First-principles data

1. diamond cubic silicon, interstitial Mg atom, tetrahedral Td center with net charge +1: r2SCAN (remark: may depend on the cell's size and k-points) ⟨d(Mg–Si)⟩ over 4 Si neighbors of the defect Mg 2.501 angstrom, total spin moment m_spin 1 μ_B